| Compound | Theory | Remark | Result |
|---|---|---|---|
| O-site F dopant in a-InGaZnO4 (270 K/ps quench) | HSE06 (relaxed in HSE06) | a learned potential made the glass; not checked against measurements; some of its traps are shallow in r2SCAN, and may ionise in a larger cell | σ[ε(+1/-1)], site-to-site 0.26 eV |
| interstitial H in amorphous In-Ga-Zn-O with an In:Ga:Zn atomic ratio of 3:1:2 | HSE06 | a learned potential made the glass; not checked against measurements; the RPA puts such levels lower in energy | SD over sites of the (+1/-1) CTL (hydridic H only at q = -1) 0.21 eV |
| one N atom replacing one O atom in amorphous In-Ga-Zn oxide (In:Ga:Zn atomic ratio 3:2:1) | HSE06 (relaxed in HSE06) | a learned potential made the glass; not checked against measurements, and a related check on crystals missed | σ[ε(+1/-1)], site-to-site 0.26 eV; σ[ε(+1/0)], site-to-site 0.35 eV; σ[ε(0/-1)], site-to-site 0.32 eV; standard deviation of ε(+1/-1) − E_VBM across sites 0.25 eV; standard deviation of ε(+1/0) − E_VBM across sites 0.33 eV; standard deviation of ε(0/-1) − E_VBM across sites 0.33 eV |
| one N atom replacing one O atom in amorphous In-Ga-Zn oxide (In:Ga:Zn atomic ratio 1:1:2) | HSE06 (relaxed in HSE06) | a learned potential made the glass; not checked against measurements, and a related check on crystals missed | σ[ε(+1/-1)], site-to-site 0.33 eV; σ[ε(+1/0)], site-to-site 0.48 eV; σ[ε(0/-1)], site-to-site 0.31 eV; standard deviation of ε(+1/-1) − E_VBM across sites 0.32 eV; standard deviation of ε(+1/0) − E_VBM across sites 0.49 eV; standard deviation of ε(0/-1) − E_VBM across sites 0.28 eV |
| an O vacancy holding one H in amorphous In-Ga oxide (In:Ga = 1:5) | r2SCAN | a learned potential made the glass; not checked against measurements; the RPA puts such levels lower in energy; some of its traps are shallow in r2SCAN, and may ionise in a larger cell | σ[ε(+1/-1)], site-to-site 0.25 eV; standard deviation over sites of the transition level ε(+1/-1), including any exothermic hop at each charge 0.28 eV |
| interstitial H in amorphous In-Ga-Zn-O with an In:Ga:Zn atomic ratio of 1:2:1 | HSE06 | a learned potential made the glass; not checked against measurements; the RPA puts such levels lower in energy | SD over sites of the (+1/-1) CTL (hydridic H only at q = -1) 0.25 eV |
| O vacancy holding two H in amorphous In-Ga-Zn oxide (In:Ga:Zn = 5:1:3) | HSE06 | a learned potential made the glass; not checked against measurements; the RPA puts such levels lower in energy | σ[ε(+2/0)], site-to-site 0.26 eV; standard deviation over sites of the transition level ε(+2/0), including any exothermic hop at each charge 0.18 eV |
| hydrogen-occupied oxygen vacancy (one H) in a-In-Ga-Zn-O, metal atomic ratio In:Ga:Zn = 1:3:6 | DD-PBE0 | a learned potential made the glass; not checked against measurements; some of its traps are shallow in r2SCAN, and may ionise in a larger cell | σ[ε(+1/-1)], site-to-site 0.20 eV; standard deviation over sites of the transition level ε(+1/-1), including any exothermic hop at each charge 0.17 eV |
| O-site vacancy in 1:1 In:Ga amorphous oxide (cation atomic ratio) | r2SCAN | a learned potential made the glass; not checked against measurements; the RPA puts such levels lower in energy; some of its traps are shallow in r2SCAN, and may ionise in a larger cell | σ[ε(+2/0)], site-to-site 0.42 eV; standard deviation over sites of the transition level ε(+2/0), including any exothermic hop at each charge 0.39 eV; std. dev. over sites of the (+2/0) charge-state transition level, both charges at a fixed site 0.35 eV |
| missing oxygen atom in amorphous In-Ga-Zn oxide with In, Ga and Zn in the atomic ratio 2:3:1 | DD-PBE0 | a learned potential made the glass; not checked against measurements; some of its traps are shallow in r2SCAN, and may ionise in a larger cell | σ[ε(+2/0)], site-to-site 0.41 eV; standard deviation over sites of the transition level ε(+2/0), including any exothermic hop at each charge 0.34 eV; std. dev. over sites of the (+2/0) charge-state transition level, both charges at a fixed site 0.37 eV |
| H_i in a-In-Ga-O (In:Ga = 2:1) | r2SCAN | a learned potential made the glass; not checked against measurements; the RPA puts such levels lower in energy | SD over sites of the (+1/-1) CTL (hydridic H only at q = -1) 0.20 eV |
| F_O defect in a-In-Zn-O (In/Zn = 1/2) | HSE06 (relaxed in HSE06) | a learned potential made the glass; not checked against measurements; some sites trap no further electrons; some of its traps are shallow in r2SCAN, and may ionise in a larger cell | σ[ε(+1/-1)], site-to-site 0.42 eV |